Simulation summary

formula & space group & case & functional & remark & result \\
\hline
single GeS sheet adopting the SnS crystal structure & - & at +2% biaxial strain, in a form with no polar shift, on the polar form's lattice & HSE06 on r2SCAN+rVV10 geometries & not checked against measurements & energy relative to the polar form 910.24 meV per 4-atom cell \\
4H-SiC(000$\bar{1}$) with H on all other sites & - & reaction SiHCl(g) → SiHCl* (addition to dangling bonds; the Si atom bridges the two sites) at two neighbouring top atoms (bare C and bare C), 0.98 nm² cell & r2SCAN+rVV10 & not checked against measurements & reaction energy (from the separated reactants to the product) -4.81 eV \\
quartz (SiO$_{2}$) & P3$_{2}$21 & N on the O site next to a F interstitial defect, charge +1, spin 1/2, about C1 symmetry, nucleus: N with 1 F at 1.33 Å and 2 Si at 1.84 to 1.85 Å, part of the defect and with the most spin & r2SCAN on HSE06 geometries & in a test radical the isotropic part was over 25% off the all-electron value & isotropic ¹⁴N hyperfine coupling a 58.6 MHz; axial ¹⁴N hyperfine coupling b (A∥ = a + 2b) 42.1 MHz \\
substrate-free brookite-type TiO$_{2}$ film ((010) orientation, 4 cation layers) & - & indexed on a 9.2 × 5.4 × 5.1 Å cell, bare & PBEsol in Quantum ESPRESSO on r2SCAN+rVV10 geometries & not checked against measurements & surface energy (mean of both faces) 0.96 J/m² \\
elementary step HCOOH* → COOH* + H* on CO-covered Ru(0001) with 9.8 preadsorbed CO per nm² & - & 1.02 nm² cell & r2SCAN+rVV10//rev-vdW-DF2 & not checked against measurements & reaction energy (each species adsorbed separately) -0.05 eV \\
gas-phase reaction Al(CH3CH(CH3)O)(CH3)2 + cyclo[OSiH2OSiH2] → Al(OSiH2OSiH2CH3)(CH3CH(CH3)O)(CH3) & - & second reactant: a molecular model of a siloxane ring of two Si; surface modeled: silica & PBE0-D3(BJ)//ωB97X-D3(BJ) & not checked against measurements; the new group bends back onto the metal, which a surface may not allow & reaction enthalpy at 298 K -198.0 kJ/mol \\
interstitial C at the interfaces of SiO$_{2}$ with both polar surfaces of 4H-SiC & - & 2.4 Å into the 4H-SiC from interface 2, the C face, (000-1), of 4H-SiC against SiO2, bonded to 2 C at charge +2, bonded to 2 C + 2 Si at charge -2 & HISS & one site in one model; one charge is only metastable; the same calculation in HSE06 missed its lab check & transition level above valence band of 4H-SiC (-1/-2) 3.69 eV \\
the gas-phase reaction In(OtBu)3 + H2S → In(OtBu)2(SH) + tBuOH & - & - & transition-state theory on ωB97M-V//PBE0-D3(BJ) & not checked against measurements; the reactants first form a complex; the barrier from the reactants' complex may be much higher & log10 of the rate per molecule in s⁻¹ under 100 Pa of the co-reactant (200 °C) 6.7; log10 of the rate per molecule in s⁻¹ under 100 Pa of the co-reactant (300 °C) 5.9; log10 of the rate per molecule in s⁻¹ under 100 Pa of the co-reactant (400 °C) 5.4 \\
cubic Cu & Fm$\bar{3}$m & B_i–S_Cu defect pair, 108-site supercell & r2SCAN & not checked against measurements; the lone B has another site of nearly the same energy; only an order of magnitude, with no vibrational entropy & log10 of the equilibrium pairing constant (the pairs' concentration over the product of the lone atoms', all per host atom, in dilute solution at 100 °C) 7.7; log10 of the equilibrium pairing constant (the pairs' concentration over the product of the lone atoms', all per host atom, in dilute solution at 400 °C) 4.6 \\
gaseous Ir(iPr-amd)(CO)2 & - & name: dicarbonyl(N,N'-diisopropylacetamidinato)iridium & ωB97M-V//ωB97X-D3(BJ) & not checked against measurements & vertical ionization energy 7.41 eV; adiabatic ionization energy 7.13 eV; adiabatic electron affinity 0.10 eV; anion vertical detachment energy 0.86 eV \\
substitution of Si by Ti at the coincidence interface formed by the Si-terminated (111) surface of CoSi$_{2}$ and the Ta-terminated (0001) surface of WC-type TaN & - & one solute atom per 0.86 nm², matched at 7:12 surface cells, rotated by 10.9°, TaN strained by -2.2% and -2.2% & PBEsol & the same calculation in r2SCAN missed its lab check; an idealized interface, with no sites tried inside the TaN; the conductor would break within itself first & Rice-Wang change in the work of separation per solute atom (negative if embrittling) (solute on the CoSi2 fracture surface) 0.32 eV \\
Si & - & substitutional Pt impurity next to a C interstitial defect, charge -1, spin 1/2, about Cs symmetry, nucleus: Si with 4 Si at 2.34 to 2.36 Å, 3.24 Å from the atom with the most spin, mean of 2 alike & PBEsol on HSE06 geometries & another electronic state than HSE06's; the isotropic part lacks core polarization & isotropic ²⁹Si hyperfine coupling a -0.33 MHz; axial ²⁹Si hyperfine coupling b (A∥ = a + 2b) -0.41 MHz \\
MoCl$_{4}$(a) + BH$_{2}$(a) → MoCl$_{3}$(a) + BH$_{2}$Cl(a) on a Mo(321) surface & - & - & r2SCAN+rVV10//rev-vdW-DF2 & the same calculation in rev-vdW-DF2 missed its lab check; the barrier may be too low, as DFT didn't follow the whole path; a much lower path may exist; only an estimate, as no saddle converged; a reactant or product has no intact minimum & activation barrier from the separately adsorbed reactants 2.17 eV \\
H interstitial in an W(110)-electroded amorphous HfO$_{2}$ stack & - & 1.6 Å from the electrode's outer plane at interface 1, 8.8×10¹³ per cm² & HSE06 & one site in one model; only its sign was checked against measurements & shift of the electron barrier (positive if the effective work function rises) 0.03 eV \\
isolated slab with 6 metal-atom layers built from bulk non-polar Pbcn HfO$_{2}$ in the (100) orientation & - & indexed on a 4.9 × 5.7 × 5.2 Å cell, with 1 × (O replaced by NH) on each face per 30 Å² cell & r2SCAN+rVV10 & not checked against measurements & spacing between cation layers 1 and 2 (counted from the surface, mean of both faces) 2.199 Å; spacing between cation layers 2 and 3 (counted from the surface, mean of both faces) 2.492 Å; spacing between cation layers 3 and 4 (counted from the surface, mean of both faces) 2.435 Å \\
an isolated pair of neutral Na and Hf atoms & - & lowest electronic state found, relative to the separate atoms & scalar-relativistic PBE0 & not checked against measurements; lacks spin-orbit coupling, which matters here & interaction energy (1.5 Å apart) 13.22 eV; interaction energy (1.6 Å apart) 9.212 eV; interaction energy (1.8 Å apart) 4.726 eV; interaction energy (2 Å apart) 2.533 eV; interaction energy (2.2 Å apart) 1.333 eV; interaction energy (2.4 Å apart) 0.653 eV \\
C$_{2}$H$_{2}$* on Hf/N-terminated HfN(100) & - & - & detailed balance with unit sticking on optB88-vdW//rev-vdW-DF2 & the same calculation in rev-vdW-DF2 missed its lab check on binding energies; the program warned about an electronic state & log10 of the desorption rate constant in s⁻¹ (200 °C) -4.2; log10 of the desorption rate constant in s⁻¹ (300 °C) -0.6; log10 of the desorption rate constant in s⁻¹ (400 °C) 1.9 \\
gas-phase reaction Ti(SiH3)(NMe2)3 → Ti(NMe2)3 + SiH3 & - & - & ωB97M(2)//PBE0-D3(BJ) & not checked against measurements & bond dissociation enthalpy at 298 K 255.3 kJ/mol \\
cleavage of oxygen from surface-bound CH$_{3}$CCHC(CH$_{2}$)O, with CH$_{3}$CCHCCH$_{2}$ and O both staying adsorbed, on NiSi$_{2}$(111) terminated by silicon & - & - & RPBE//rev-vdW-DF2 & the barrier may be too low, as DFT didn't follow the whole path & activation barrier from the adsorbed reactant 0.84 eV \\
GaN & - & Pt interstitial defect, charge 0, atom: N with 4 Ga at 1.86 to 1.97 Å, 3.2 Å from the defect & PBEsol ΔSCF on r2SCAN geometries & such values missed their lab check & core-level N 1s binding-energy shift (relative to the perfect crystal) 0.19 eV \\
near-interface O vacancy in interface model 2 of SiO$_{2}$ on Si(001) & - & 0.2 Å into the amorphous SiO2 from interface 1 & HISS & one site in one model; shallow levels aren't counted & stable charge across the gap of Si 0.00 e \\
near-interface Ga dangling bond with three N back-bonds at SiO$_{2}$ on both polar faces of GaN & - & 0.7 Å into the GaN from interface 1, the Ga face, (0001), of GaN against SiO2 & HISS & one site in one model; one charge is only metastable; the same calculation in HSE06 failed its lab check on Si and SiC & transition level above valence band of GaN (0/-1) 4.41 eV \\
HCl adsorption on fluorinated bixbyite In$_{2}$O$_{3}$(111), F coverage 10.1 nm⁻² & - & coverage 0.56 per nm², intact & r2SCAN+rVV10 & one of several forms of this termination; at best metastable, as a reacted form is lower in r2SCAN+rVV10 & deformation energy of the surface 0.08 eV; deformation energy of the adsorbate 0.01 eV; interaction energy of the deformed adsorbate and surface -0.56 eV; nonlocal dispersion term of the adsorption energy -0.15 eV; zero-point energy change on adsorption 0.06 eV; highest harmonic wavenumber of the adsorbate 2743 cm-1 \\
gaseous SnH2Me2⁺ & - & doublet, cation of: dihydridodimethyltin & ωB97X-D3(BJ) & - & Sn-H distance (center to ligand) 1.687 Å; shortest Sn-C distance (center to ligand) 2.101 Å; longest Sn-C distance (center to ligand) 2.526 Å; C-Sn-C angle 98 degrees; smallest C-Sn-H angle 95 degrees; largest C-Sn-H angle 120 degrees \\